Crystal & Symmetry & Theory & Remark & Result \\
\hline
ordered TaSnS$_{3.5}$Se$_{0.5}$ & No. 156 & r2SCAN+rVV10 & - & bulk modulus B$_{0}$ 41 GPa \\
Cs$_{2}$AgCoCl$_{6}$ & No. 164 & r2SCAN & without LO-TO splitting & highest optical phonon frequency at Γ 307 cm-1 \\